Within r²SCAN+rVV10, an unsupported (100) nanosheet comprising 6 cationic layers of orthorhombic Pca21-HfO2 (polar axis c, at +1.5% biaxial strain, bare) (remark: not checked against measurements; it may have no barrier to the lower form; only metastable) is found to have a γ_surf (mean of both faces, relative to the equally strained crystal) of 1.97 J m⁻², an excess energy over the strain-free bulk monoclinic polymorph (P21/c) of 598.3 meV per cation, an E_rel with respect to the lowest minimum located for this film of 49 meV per cation and a magnitude of the vacuum-level offset between the two faces of 0.00 eV.

a free-standing (001) film of 4 cation layers cut from tetragonal (P42/nmc) Hf0.5Zr0.5O2 (indexed on a 3.6 × 3.6 × 5.2 Å cell, Hf and Zr in alternate planes, with 2 H2O taken up on each face per 26 Å² cell) was studied in HSE06 on r²SCAN+rVV10 geometries (remark: the same calculation in r2SCAN+rVV10 missed its lab check; it may have no barrier to the lower form; only metastable), where its γ_surf (mean of both faces, relative to the crystal and free H2O at 0 K) equals 0.12 J m⁻² and its reaction energy per H2O taken up by the bare film (negative if exothermic) equals -0.931 eV.